DFT results

Crystal  Functional  Remark  Reaction energy (each species adsorbed separately) [eV]
reaction Mo(N(CH3)2)2(NH2)* + H* → Mo(N(CH3)2)(NH2)* + HN(CH3)2* on Mo/N-terminated β-Mo2N(001)  optB88-vdW//rev-vdW-DF2  this method puts whole depositions too far uphill  -0.10